First-principles data

According to r²SCAN+rVV10, La₃Cu₃Bi₂Sb₂ in I2₁3, cubic has a magnetic moment per atom of 0.00 μB/atom.
At the r²SCAN level, YBC in Cmcm, orthorhombic shows a magnetic moment per atom of 0.00 μB/atom.
At the r²SCAN level, BiCuS in P1, triclinic shows a shear modulus of 12 GPa and an elastic modulus (E) of 32 GPa.
According to r²SCAN, the (01-12) surface of Ni2BeSi2 in P-3m1 (no spin) has an E_surf of 1.85 J m⁻².
According to HSE, Cu₃Hg₂Ga₃Ge₄Te₁₆ in P-4, tetragonal has a calculated direct gap Eg^dir of 1.24 eV, a density ρ of 5.91 g cm⁻³ and an energy above the lowest-energy combination of other phases of 14 meV per atom.
According to r²SCAN, MoZnAl₂ in I4/mmm, tetragonal has an electrical resistivity of a square nanowire 8 nm wide at 300 K (r2SCAN) of 74.9 uOhm cm.
According to r²SCAN, Cu₂Au in Cmmm, orthorhombic has a density ρ of 13.23 g cm⁻³, an energy above the lowest-energy combination of other phases of 5 meV per atom, an E_coh of 3.78 eV atom⁻¹ and a N(EF) of 0.28 per eV per atom.
According to r²SCAN, the Hg₂As₃P (101) surface in P2₁, monoclinic has an E_surf of 0.22 J m⁻².
At the r²SCAN+rVV10 level, the Sr₄As₂O (101) surface in I4/mmm, tetragonal shows an E_surf of 0.78 J m⁻².
At the r²SCAN level, Ba₂Sr₃P₃H in P6₃cm, hexagonal shows a density ρ of 4.07 g cm⁻³, an energy above the lowest-energy combination of other phases of 28 meV per atom and an E_coh of 3.59 eV atom⁻¹.
According to r²SCAN+U, Ca₂YFe₃O₉ in P2₁/c, monoclinic has a bulk elastic modulus of 177 GPa.
At the r²SCAN+U level, Ba4SrFeSb2O12 in R-3m shows a magnetic moment per atom of 0.30 μB/atom.